According to PBEsol, Mo incorporated on the Ag sublattice (Mo_Ag) in wurtzite-stannite Ag₂HgSnSe₄ (1 of 8 replaced) (remark: doubtful) has an energy of substitution of 1.62 eV.
According to HSE06, Ti incorporated on the Zr sublattice (Ti_Zr) in Mo3 N4 Zr3 (space group R32) (1 of 12 replaced) has an energy of substitution of -0.06 eV.
At the HSE06 level, Zn incorporated on the Pd sublattice (Zn_Pd) in Cu1 Ni2 Pd1 Sc4 (space group R3̄m) (1 of 4 replaced) (remark: doubtful: it includes the strain energy of another functional's geometry) shows an energy of substitution of 1.45 eV.
According to PET-OMat-S (machine-learned potential), Nb incorporated on the Hf sublattice (Nb_Hf) in a sheet of Br1 H1 Hf1 S1 (1 of 9 replaced) has an energy of substitution of 2.17 eV.
At the rev-vdW-DF2 level, Hf incorporated on the Ca sublattice (Hf_Ca) in triclinic CaGe₂O₅ (1 of 4 replaced) (remark: doubtful: it includes the strain energy of another functional's geometry) shows an energy of substitution of 0.97 eV.
According to PBEsol, Cr incorporated on the Ti sublattice (Cr_Ti) in LN-type zinc metatitanate (1 of 8 replaced) has an energy of substitution of 4.14 eV.
At the r²SCAN level, Sc incorporated on the Zr sublattice (Sc_Zr) (3-fold site) in 312 MAX phase Zr₃C₂Sn (1 of 18 replaced) (remark: doubtful) shows an energy of substitution of 0.04 eV.
At the PET-OMat-S (machine-learned potential) level, In incorporated on the Al sublattice (In_Al) in Al1 Fe1 Ga4 (space group I4/mcm) (1 of 4 replaced) shows an energy of substitution of 0.93 eV.
According to r²SCAN, Pb incorporated on the W sublattice (Pb_W) in β-tungsten diphosphide (1 of 12 replaced) has an energy of substitution of 5.47 eV.
At the SG4 level, Bi incorporated on the S sublattice (Bi_S) (site 3 of 4) in Hf1 S8 Ta1 Zr2 (space group C2/m) (1 of 16 replaced) (remark: doubtful: it includes the strain energy of another functional's geometry) shows an energy of substitution of 2.65 eV.
According to SOGGA, Pt incorporated on the Li sublattice (Pt_Li) (next to 1 As, 3 Li and 2 Sb) in ordered CsLi₂As₀.₅Sb₀.₅ (space group Pmm2) (1 of 16 replaced) has an energy of substitution of 0.93 eV.
According to r²SCAN, Ga substituting for Mn in Y2MnSe4 (space group I41/amd) (1 in 4) has an energy of substitution of 1.27 eV.
According to r²SCAN, Sb incorporated on the Bi sublattice (Sb_Bi) in Al1 Bi1 O3 (space group P4mm) (1 of 8 replaced) has an energy of substitution of 0.26 eV.
According to MACE-MPA-0+D3(BJ) (machine-learned potential), Nb incorporated on the Ge sublattice (Nb_Ge) in Ag2 Ge1 Te3 (space group Cc) (1 of 6 replaced) has an energy of substitution of -0.03 eV.
According to r²SCAN, Ga substituting for Ge in GeSi2O6 (space group C2/c) (1 in 4) has an energy of substitution of 2.20 eV.
According to MACE-MPA-0 (machine-learned potential), Ca incorporated on the Mg sublattice (Ca_Mg) in Ge1 In1 Mg2 Sr1 (space group I4mm) (1 of 10 replaced) has an energy of substitution of 0.07 eV.
According to SevenNet-l3i5 (machine-learned potential), Se incorporated on the S sublattice (Se_S) (next to 2 Mg and 2 Zn) in ordered Mg₀.₂₅Zn₀.₇₅S (space group Pmm2) (1 of 16 replaced) has an energy of substitution of 0.36 eV.
At the r²SCAN level, Al incorporated on the Ta sublattice (Al_Ta) in ferroelectric lithium tantalate (space group R3c) (1 of 8 replaced) (remark: doubtful: two programs disagree under PBEsol) shows an energy of substitution of 5.50 eV.
At the PET-MAD-S 1.6 (machine-learned potential) level, Sb incorporated on the Ge sublattice (Sb_Ge) in stannite copper cadmium germanium selenide (space group I4̄2m) (1 of 4 replaced) shows an energy of substitution of 1.06 eV.
At the r²SCAN level, Mn incorporated on the Ti sublattice (Mn_Ti) in Rh5 Ti1 (space group Cmmm) (1 of 6 replaced) shows an energy of substitution of 1.78 eV.
At the optB88-vdW level, Ga substituting for Si (next to 5 Si, 1 V and 4 W) in VWSi4 (space group P4/mmm) (1 in 16) (remark: doubtful: it includes the strain energy of another functional's geometry) shows an energy of substitution of 0.69 eV.
At the PBEsol+D3(BJ) level, Mg substituting for Li in LiInP2O7 (space group P21) (1 in 6) (remark: doubtful: it includes the strain energy of another functional's geometry) shows an energy of substitution of 1.24 eV.
According to PBEsol, Fe incorporated on the Pd sublattice (Fe_Pd) (site 1 of 2) in Au12 In1 Pd3 (space group P4/mmm) (1 of 6 replaced) has an energy of substitution of 1.15 eV.
According to r²SCAN, Li incorporated on the Cu sublattice (Li_Cu) in Cu1 Sb3 Zr5 (space group P6₃/mcm) (1 of 4 replaced) has an energy of substitution of 0.94 eV.